CeSbTe, (001)-oriented slab, thickness ≈ 9 Å; WC; magnetic moment: 0.20 Bohr magnetons per atom
Ir3CuAl4 (P4/mmm); GGA-PBEsol; wavenumber of the lowest-lying optical phonon at the Brillouin zone centre (negative if imaginary): 74.88 cm-1
RbLiMoO4 (Cc), substitutional palladium on the lithium site, 1 of 4 replaced; PBEsol+DMFT; largest long-lived d-shell local moment in the paramagnetic state: 0.808 Bohr magnetons; largest instantaneous d-shell moment m_inst: 0.961 Bohr magnetons
SnZnGe2O6(001) surface (C2/c), 10.6 Å slab; HISS; IP: 6.85 eV
Rh4CuZnGa2 (P4/mmm); r2SCAN meta-GGA; average DOS within approximately ±0.4 eV of the Fermi level: 0.588 states/eV per atom
spinel ZnGa2O4 (Fd-3m), As substituting for Ga, 1 in 8; GAM; calculated widest band gap in the vicinity of the Fermi level: 1.242 eV; calculated HOMO-LUMO energy gap ΔEHL: 1.242 eV
YNi4Ga2Al(11-20) surface (R-3m), 10.0 Å slab; r2SCAN meta-GGA; work function Φ: 4.37 eV
Ru3Ir2NiAl2 (P4/mmm), (110) surface, 9.6 Å film; GGA-PBEsol; calculated Eg: 0.00 eV
VRu3(10-10) surface (P6_3/mmc), 9.3 Å slab; HSE06 hybrid DFT; average DOS within approximately ±0.2 eV of the Fermi level: 0.757 states/eV per atom
HfTiMoCu (P4mm), (110) surface, 6.9 Å film; GGA-PBEsol; work function Φ: 4.40 eV
Ca3Au9Sn2 (C2/m); GGA-PBEsol; average DOS within approximately ±0.4 eV of the Fermi level: 0.380 states/eV per atom
triclinic RhBi2(110) surface, 9.7 Å slab; r²SCAN+SOC (remark: doubtful: the gap is so narrow that the bands may be crossed or inverted); calculated Eg (direct): 0.102 eV
Ga7P2As5 (Cm), substitutional selenium on the arsenic site (site 3 of 5), 1 of 10 replaced; r2SCAN meta-GGA; unit cell dimension a: 17.33 angstrom; length of lattice vector b: 3.990 angstrom; cell parameter along the c axis: 9.747 angstrom; average distance from the dopant site to its 4 nearest neighbors: 2.556 angstrom; change in cell volume per atom: 1.576 %
RbAu2AsS4 (I222), (001) surface, 8.6 Å film; vdW-DF-C09 (remark: doubtful: it includes the strain energy of another functional's geometry); surface energy per unit area: 0.29 J/m^2
Ti3CN2 (P2_1/m), substitutional silicon on the carbon site, 1 of 4 replaced; PET-OMAD-S (machine-learned potential); ΔE_sub: 4.02 eV
Fe2Al3 (I4/mmm), (001) surface, 7.1 Å film; r2SCAN meta-GGA; work function Φ: 3.28 eV
SrO (P63/mmc), (10-11) surface, 11.9 Å film; HSE06 hybrid DFT; surface energy per unit area: 0.98 J/m^2
Ag2Al3 (R-3m), neutral xenon in an interstitial position, periodic cell with 35 atoms; r2SCAN meta-GGA; maximum host-atom displacement Δr_max: 2.539 angstrom
YbTl3, (111)-oriented slab, thickness ≈ 8 Å; r2SCAN meta-GGA; work function Φ: 3.63 eV
GaAlBP3 (P3m1); HSE06 hybrid DFT; calculated widest band gap in the vicinity of the Fermi level: 1.636 eV; calculated HOMO-LUMO energy gap ΔEHL: 1.636 eV
CoNiB(010) surface (Fdd2), 4.6 Å slab; GGA-PBEsol; surface energy per unit area: 2.64 J/m^2
Nb2WMo(110) surface (Fm-3m), 9.0 Å slab; SevenNet-0 (machine-learned potential); surface energy per unit area: 2.72 J/m^2
GeSiN2O (Pc), substitutional carbon on the nitrogen site (site 1 of 4), 1 of 16 replaced; r2SCAN meta-GGA; net spin magnetic moment per cell: 1 Bohr magnetons; maximum atom-resolved spin moment: 0.486 Bohr magnetons
La4Ge2As (I-42d), substitutional aluminum on the germanium site, 1 of 8 replaced; r²SCAN+SOC (remark: doubtful: it includes the strain energy of another functional's geometry); ΔE_sub: 1.73 eV